According to r2SCAN+rVV10//rev-vdW-DF2, the decomposition of surface-bound HCOOH to surface-bound COOH and H on Mo(110) with 6.2 coadsorbed O atoms per nm² (supercell area of 1.12 nm²) (remark: the same calculation in rev-vdW-DF2 missed its lab check on clean surfaces' barriers; the barrier may be too high, as the path starts above the reactants' lowest state; the layer rearranges into a higher form than its reference, and a lower one may exist; any barrier to entering the layer is left out) has an energy of the transition state relative to the gas-phase reactant of -1.05 eV.